First-principles data

Task: estimate the HSE result for Ba3P2Se8 (P21/c).
Answer: computed bandgap 2.04 eV

Task: estimate the HSE06 with spin-orbit coupling result for SrSb2 (P21/m).
Answer: computed bandgap 0.00 eV